crystal  space group  case  functional  remark  result
tetragonal strontium titanium trioxide  P4/mbm  (110)-plane biaxial strain: -1.6%  rigid-ion Morse (force field)  -  strain energy 5.247 meV atom⁻¹; avg. in-plane stress (+ = tension) -4.465 GPa
Tl2BiSbTe4  C2/m  +1.5% uniaxial strain along [100], other dimensions held  PET-OMat-S (machine-learned potential)  -  strain energy 0.903 meV atom⁻¹; uniaxial stress (tension positive) 0.539 GPa
tetragonal MgSnZn₂O₄  P4̄2m  -1.6% strain applied along the [001] axis  DFT (PBEsol)  -  strain energy 0.625 meV atom⁻¹; uniaxial stress (tension positive) -0.823 GPa
cubic barium metastannate  -  +1.5% strain applied along the [110] axis  PBE+rVV10L  -  strain energy 2.153 meV atom⁻¹; uniaxial stress (tension positive) 3.363 GPa
2H-copper(I) gallium oxide  P6₃/mmc  (0001)-plane biaxial strain: +1%  r2SCAN+D3(BJ)  -  strain energy 2.068 meV atom⁻¹; avg. in-plane stress (+ = tension) 3.026 GPa
trigonal W₄SSe₇  P3m1  (0001)-plane biaxial strain: +2%  PET-OMAD-S+D3(BJ) (machine-learned potential)  -  strain energy 11.89 meV atom⁻¹; avg. in-plane stress (+ = tension) 4.971 GPa
cubic PbGe  F4̄3m  -1.6% strain applied along the [111] axis  PET-OMAD-S (machine-learned potential)  -  strain energy 1.237 meV atom⁻¹; uniaxial stress (tension positive) -0.758 GPa
monoclinic ZrTa₂N₃  C2/m  +1.5% strain applied along the [001] axis  PET-OMat-S (machine-learned potential)  -  strain energy 1.272 meV atom⁻¹; uniaxial stress (tension positive) 2.430 GPa
tetragonal lanthanum copper oxyselenide  P4/nmm  (110)-plane biaxial strain: +2%  DFT (PBE)  -  strain energy 4.847 meV atom⁻¹
monoclinic Nb₃AsP₂  C2  (100)-plane biaxial strain: +2.4%  PET-OMAD-S (machine-learned potential)  -  strain energy 16.34 meV atom⁻¹; avg. in-plane stress (+ = tension) 6.553 GPa
rhombohedral dichromium tritelluride  R3̄  (112̄0)-plane biaxial strain: +1%  MACE-MPA-0 (machine-learned potential)  -  strain energy 1.211 meV atom⁻¹; avg. in-plane stress (+ = tension) 0.744 GPa
cubic BST 50/50  Fm3̄m  +1.5% strain applied along the [111] axis  DFT (PBEsol)  -  strain energy 2.483 meV atom⁻¹; uniaxial stress (tension positive) 4.332 GPa
rhombohedral HgGeO₃  R32  -3% (0001) biaxial strain, out-of-plane dimension fixed  PET-MAD-S 1.6 (machine-learned potential)  -  strain energy 33.35 meV atom⁻¹; avg. in-plane stress (+ = tension) -16.27 GPa
rhombohedral Zr₅Al₂C₃  R3̄m  +1.5% strain applied along the [112̄0] axis  PET-OMAD-S (machine-learned potential)  -  strain energy 2.310 meV atom⁻¹; uniaxial stress (tension positive) 3.197 GPa
trigonal lanthanum lutetium oxide  P3m1  (0001)-plane biaxial strain: -0.8%  SevenNet-0 (machine-learned potential)  -  strain energy 1.537 meV atom⁻¹; avg. in-plane stress (+ = tension) -2.109 GPa
tetragonal CaTl₂Si₂  P4mm  (110)-plane biaxial strain: -1%  DFT (PBEsol)  -  strain energy 1.273 meV atom⁻¹; avg. in-plane stress (+ = tension) -0.721 GPa
monoclinic InGa₂AlSb₄  Cm  [100] axis strained by +1.5%, remaining dimensions unchanged  DFT (PBE)  -  strain energy 1.805 meV atom⁻¹; uniaxial stress (tension positive) 1.260 GPa
monoclinic TiVO₄  Cm  (010)-plane biaxial strain: +1.2%  MACE-MPA-0 (machine-learned potential)  -  strain energy 2.512 meV atom⁻¹; avg. in-plane stress (+ = tension) 2.711 GPa
trigonal BaAlSiH  P3m1  (0001)-plane biaxial strain: -1.6%  HSE06 hybrid DFT  doubtful: it includes the strain energy of another functional's geometry  strain energy 8.512 meV atom⁻¹
orthorhombic metatelluric acid  P2₁2₁2₁  (001)-plane biaxial strain: -0.75%  rev-vdW-DF2  -  strain energy 0.332 meV atom⁻¹; avg. in-plane stress (+ = tension) -0.367 GPa
BiSbTe₃  -  two-dimensional (2D) nanosheet, strained +2.4% along both in-plane axes  DFT (PBEsol)  -  strain energy 8.066 meV atom⁻¹; mean normal membrane stress (tension positive) 1.621 N/m
monoclinic Sn₃GeSi₂N₈  Pm  +1% strain applied along the [001] axis  DFT (PBE)  -  strain energy 0.588 meV atom⁻¹; uniaxial stress (tension positive) 1.443 GPa
Mg2Zn3O5  Cm  +4.5% shear strain between [010] and [001]  MACE-MPA-0 (machine-learned potential)  -  strain energy 2.992 meV atom⁻¹; τ_shear 1.716 GPa
rhombohedral GeSi₅N₈  R3̄m  (0001)-plane biaxial strain: +1.5%  DFT (PBEsol)  -  strain energy 8.692 meV atom⁻¹; avg. in-plane stress (+ = tension) 10.78 GPa